{"formula": "isolated In atom on bare Si(100) with tilted surface dimers in p(2×2) order", "case": "prior to any reaction with the substrate", "xc": "HSE06+D3(BJ)//r2SCAN+rVV10", "remark": "the same calculation in r2SCAN+rVV10 missed its lab check", "−E_ads, relative to the free atom (positive for stable adsorption) [eV]": 2.68}
{"formula": "Nb₁ on α-cristobalite SiO2(101) bearing 4.9 F per nm²", "case": "prior to any reaction with the substrate", "xc": "DFT (PBEsol)", "remark": "the same calculation in r2SCAN+rVV10 missed its lab check; rests on an intact structure that is metastable against reacting with the surface; the program warned about an electronic state", "−E_ads, relative to the free atom (positive for stable adsorption) [eV]": 0.41}